Simulation summary

Q: What does HSE give for Zn-site Re in ZnO (charge +2, spin 3/2, about Cs symmetry, nucleus: Zn with 4 O at 1.96 to 2.07 Å, 3.47 Å from the atom with the most spin, mean of 2 alike) (remark: the isotropic part lacks core polarization)?
A: The ⁶⁷Zn A-tensor principal value closest to zero is 3.24 MHz, the principal component of A(⁶⁷Zn) with the second-largest absolute value is 3.25 MHz and the largest-magnitude principal value of the ⁶⁷Zn hyperfine tensor is 4.01 MHz.